Computed values

Within Meep, on r²SCAN, LaPdGa6 (P4/mmm) is found to have a wire grid polarizer contrast ratio at 193 nm of 12.0 dB and a wire-grid polarizer transmittance at 193 nm of 28 %.